Computed values

CsRbTl2Bi4O8 (C2) / GGA-PBE / mean bond length at the Cs site for 4-fold coordination: 3.007 Å